Simulation summary

Crystal	System	Theory	Remark	pre-modification mean ICOHP of the Ir-Ir back bonds that survive, at surface Ir that becomes bonded to 1 added F [eV]	Mean ICOHP of the intact Ir–Ir back bonds after modification, for surface Ir bonded to 1 added F [eV]
initially clean Ir(100) after adsorption of 3.4 F atoms per nm²	1.18 nm² supercell	r2SCAN+rVV10	from a provisional projection	-1.62	-1.50